| Compound | System | Method | Remark | Result |
|---|---|---|---|---|
| amorphous In-Ga-O with In:Ga = 1:5 | Ga atom (bonded to 5 O at 1.88 to 2.03 Å), quenched sample no. 3, free of defects | r²SCAN with semicore states | such values missed their lab check; a learned potential made the glass | ⁷¹Ga QCC (C_Q) 11.0 MHz |
| amorphous Ga-Zn-O with Ga:Zn = 5:1 | Ga atom (bonded to 4 O; to 5 O without the defect; 2.12 Å from the defect) at an O vacancy with one H 3.9 Å away (charge +1; as H on metal; the missing O was bonded to 3 Ga; the metals nearest to the vacant site are Ga at 1.8 Å, Ga at 2.1 Å, Ga at 2.4 Å, Ga at 2.9 Å and Ga at 3.2 Å) | r2SCAN | such values missed their lab check; a learned potential made the glass | ⁷¹Ga QCC (C_Q) 29.1 MHz; electric field gradient asymmetry parameter 0.29 |
| amorphous In-Ga oxide (In:Ga = 1:1) | Ga atom (neighbours O at 1.84, 1.89, 1.91 and 2.24 Å; H at 1.66 Å; nearest metal Ga at 2.98 Å; 1.66 Å from the defect) at an O vacancy holding one H (charge +1; as H on metal; the missing O was bonded to 2 In and 1 Ga; nearest metals Ga at 1.7 Å, In at 2.2 Å, In at 2.3 Å, In at 3.6 Å and In at 3.7 Å) | r2SCAN | such values missed their lab check; a learned potential made the glass | ⁷¹Ga QCC (C_Q) -16.4 MHz; electric field gradient asymmetry parameter 0.76 |
| amorphous In-Ga-O with In:Ga = 1:2 | Ga atom (bonded to 5 O; to 6 O without the defect; 3.60 Å from the defect) at interstitial H (charge -1; as H on metal; nearest metals In at 1.7 Å, In at 2.3 Å, Ga at 3.0 Å, In at 3.1 Å and Ga at 3.1 Å) | r2SCAN | such values missed their lab check; a learned potential made the glass; usually not the lowest form at this charge | ⁷¹Ga QCC (C_Q) 15.2 MHz; electric field gradient asymmetry parameter 0.44 |
| amorphous In-Ga-Zn oxide (In:Ga:Zn = 2:3:1) | Ga atom (bonded to 4 O; 3.69 Å from the defect) at interstitial H (charge -1; as a hydroxyl; nearest metals Ga at 2.3 Å, In at 2.7 Å, In at 2.8 Å, In at 3.1 Å and Ga at 3.2 Å) | r2SCAN | such values missed their lab check; a learned potential made the glass; it may ionize in a larger cell; metals trap two of the electrons, and in HSE06 such forms are almost never as stable as charge +1 | ⁷¹Ga QCC (C_Q) 15.7 MHz; electric field gradient asymmetry parameter 0.21 |
| amorphous Ga-Zn-O with Ga:Zn = 1:2 | Ga atom (bonded to 4 O; 2.53 Å from the defect) at an O vacancy holding two H (charge +2; as one H on metal and a hydroxyl; the missing O was bonded to 1 Ga and 3 Zn; nearest metals Zn at 1.7 Å, Zn at 2.0 Å, Zn at 2.9 Å, Ga at 3.0 Å and Zn at 3.1 Å) | HSE06 on r²SCAN geometries | such values missed their lab check; a learned potential made the glass; includes a lasting rearrangement of the glass | ⁷¹Ga QCC (C_Q) 20.3 MHz |
| amorphous Ga2O3 | Ga atom (bonded to 4 O; 3.92 Å from the defect) at an O vacancy (charge 0; the missing O was bonded to 3 Ga; nearest metals Ga at 1.4 Å, Ga at 1.5 Å, Ga at 2.8 Å, Ga at 3.2 Å and Ga at 3.3 Å) | HSE06 on r²SCAN geometries | such values missed their lab check; a learned potential made the glass | ⁷¹Ga QCC (C_Q) 15.8 MHz |
| amorphous Ga-Zn-O with Ga:Zn = 2:1 | Ga atom (bonded to 4 O; 3.81 Å from the defect) at interstitial H (charge -1; as a hydroxyl; nearest metals Ga at 2.4 Å, Ga at 2.4 Å, Ga at 2.6 Å, Ga at 2.9 Å and Ga at 3.0 Å) | r2SCAN | such values missed their lab check; a learned potential made the glass; metals trap two of the electrons; includes a lasting rearrangement of the glass | ⁷¹Ga QCC (C_Q) 19.6 MHz; electric field gradient asymmetry parameter 0.78 |